TmRuSi [P4/nmm], (001) surface by RPBE → RPBE energy barrier for dissociative chemisorption of H$_{2}$(g) 0.20 eV, dissociation barrier of adsorbed H$_{2}$ (RPBE) 0.26 eV, E$_{TS}$ for H$_{2}$ dissociation in RPBE 0.20 eV, RPBE molecular adsorption energy of H$_{2}$ -0.05 eV, RPBE dissociative adsorption energy of H$_{2}$ (adjacent fragments) -0.24 eV
TiNbSi3Sb [Cmcm], (010) surface by RPBE (remark: on (010), nearest to Nb) → RPBE energy barrier for dissociative chemisorption of H$_{2}$(g) 1.26 eV, E$_{TS}$ for H$_{2}$ dissociation in RPBE 1.26 eV, RPBE dissociative adsorption energy of H$_{2}$ (adjacent fragments) 0.93 eV
tetragonal AcNiGaGe$_{2}$ [I4mm], (100) slab by RPBE → RPBE energy barrier for dissociative chemisorption of H$_{2}$(g) 0.27 eV, E$_{TS}$ for H$_{2}$ dissociation in RPBE 0.13 eV
tetragonal AcMg$_{2}$Pd$_{2}$ [I4/mmm], (112) slab by RPBE → RPBE energy barrier for dissociative chemisorption of H$_{2}$(g) 0.56 eV, E$_{TS}$ for H$_{2}$ dissociation in RPBE 0.56 eV, RPBE dissociative adsorption energy of H$_{2}$ (adjacent fragments) -0.12 eV
NbSiSb [P4/nmm], (001) surface by RPBE → RPBE energy barrier for dissociative chemisorption of H$_{2}$(g) 1.33 eV, E$_{TS}$ for H$_{2}$ dissociation in RPBE 1.33 eV, RPBE dissociative adsorption energy of H$_{2}$ (adjacent fragments) 0.99 eV
monoclinic Ir$_{4}$In$_{3}$GaB$_{2}$ [C2], (010) slab by RPBE → RPBE energy barrier for dissociative chemisorption of H$_{2}$(g) 0.50 eV, E$_{TS}$ for H$_{2}$ dissociation in RPBE 0.50 eV, RPBE dissociative adsorption energy of H$_{2}$ (adjacent fragments) -0.25 eV
monoclinic La$_{2}$W$_{2}$C$_{3}$ [C2/m], (20-1) slab by RPBE → RPBE energy barrier for dissociative chemisorption of H$_{2}$(g) 0.00 eV, RPBE dissociative adsorption energy of H$_{2}$ (adjacent fragments) -0.86 eV, E$_{TS}$ for H$_{2}$ dissociation in RPBE -0.01 eV
LaPdSi3 [I4mm], (100) surface by RPBE (remark: on (100), nearest to La and Si) → RPBE energy barrier for dissociative chemisorption of H$_{2}$(g) 0.80 eV, E$_{TS}$ for H$_{2}$ dissociation in RPBE 0.80 eV
Hf2Ge3Sb [Cmcm], (010) surface by RPBE (remark: on (010), nearest to Hf and Sb) → RPBE energy barrier for dissociative chemisorption of H$_{2}$(g) 1.22 eV, E$_{TS}$ for H$_{2}$ dissociation in RPBE 1.22 eV, RPBE dissociative adsorption energy of H$_{2}$ (adjacent fragments) 0.96 eV
tetragonal CeFeGe$_{3}$ [I4mm], (001) slab by RPBE → RPBE energy barrier for dissociative chemisorption of H$_{2}$(g) 0.37 eV, RPBE dissociative adsorption energy of H$_{2}$ (adjacent fragments) -0.27 eV, E$_{TS}$ for H$_{2}$ dissociation in RPBE 0.37 eV
orthorhombic LaPtZn [Pnma], (210) slab by RPBE → RPBE energy barrier for dissociative chemisorption of H$_{2}$(g) 0.32 eV, E$_{TS}$ for H$_{2}$ dissociation in RPBE 0.32 eV, RPBE dissociative adsorption energy of H$_{2}$ (adjacent fragments) -0.29 eV
Nd3Cu4Ge4 [Immm], (011) surface by RPBE → RPBE energy barrier for dissociative chemisorption of H$_{2}$(g) 0.47 eV, E$_{TS}$ for H$_{2}$ dissociation in RPBE 0.47 eV, RPBE dissociative adsorption energy of H$_{2}$ (adjacent fragments) 0.33 eV